According to ωB97X-D3(BJ), the gas-phase abstraction Rh(EtCp)(CO)2 + F → Rh(cyclo[C(CHCH3)CHCHCHCH])(CO)2 + HF has a Rh Hirshfeld charge (first product) of 0.21 e, a length of the newly formed F–H bond in the second product of 0.93 angstrom, a Mayer bond order of the new F-H bond in the second product of 0.97 and a Hirshfeld (stockholder) charge on the second product's F atom of -0.22 e. At the ωB97X-D3(BJ) level, the gas-phase abstraction reaction Rh(C5H4C2H5)(CO)2 + CH$_{3}$ → Rh(cyclo[C(CHCH$_{3}$)CHCHCHCH])(CO)$_{2}$ + CH$_{4}$ shows a Rh Hirshfeld charge (first product) of 0.21 e, a length of the newly formed C–H bond in the second product of 1.10 angstrom, a Mayer bond order of the new C-H bond in the second product of 1.00 and a Hirshfeld (stockholder) charge on the second product's C atom of -0.17 e.